Simulation summary

Task: estimate the r²SCAN+rVV10 result for orthorhombic CsLiBrCl (space group Cmcm, orthorhombic).
Answer: volume per atom 30.9 Å³ per atom

Task: estimate the r²SCAN+rVV10 result for rhombohedral Nd₅AsTe₄ (space group R-3m, rhombohedral).
Answer: volume per atom 30.7 Å³ per atom

Task: estimate the r2SCAN meta-GGA result for tetragonal ScSn₂ (space group I4₁/amd, tetragonal).
Answer: volume per atom 23.5 Å³ per atom

Task: estimate the r²SCAN+rVV10 result for rhombohedral Zr₅As₂Te₄ (space group R-3m, rhombohedral).
Answer: volume per atom 24.4 Å³ per atom

Q: What does r2SCAN meta-GGA give for monoclinic Hf₅C₄N (space group C2/m, monoclinic)?
A: The volume per atom is 12.3 Å³ per atom.

Task: estimate the r²SCAN+rVV10 result for trigonal ordered Mg₀.₈Cd₀.₂Te (space group P3m1, trigonal).
Answer: volume per atom 33.6 Å³ per atom

Q: What does r2SCAN meta-GGA give for Zn2WO4 (space group Imm2)?
A: The volume per atom is 11.1 Å³ per atom.

Task: estimate the HSEsol result for orthorhombic CsDyCdTe₃ (space group Cmcm, orthorhombic).
Answer: volume per atom 36.6 Å³ per atom

Task: estimate the r²SCAN+U+rVV10 result for rhombohedral CaCoF₆ (space group R-3, rhombohedral).
Answer: volume per atom 12.5 Å³ per atom

Task: estimate the r2SCAN meta-GGA result for Ta3SiN4 (space group Pm-3m).
Answer: volume per atom 10.6 Å³ per atom

Q: What does rev-vdW-DF2 give for orthorhombic NbTe₅ (space group Cmcm, orthorhombic)?
A: The volume per atom is 31.1 Å³ per atom.

Task: estimate the r2SCAN meta-GGA result for cubic Sc₄Ir₇Si₆ (space group Im-3m, cubic).
Answer: volume per atom 15.2 Å³ per atom

Task: estimate the r²SCAN+rVV10 result for monoclinic HgIn₂Se₃ (space group C2/m, monoclinic).
Answer: volume per atom 31.2 Å³ per atom

Task: estimate the r2SCAN meta-GGA result for hexagonal ZnMoN₂ (space group P6₃mc, hexagonal).
Answer: volume per atom 10.5 Å³ per atom

Task: estimate the r²SCAN+rVV10 result for Cu3TaTe3S (space group R3m).
Answer: volume per atom 24.4 Å³ per atom

Q: What does r2SCAN meta-GGA give for V6CrSi (space group Pm-3)?
A: The volume per atom is 12.9 Å³ per atom.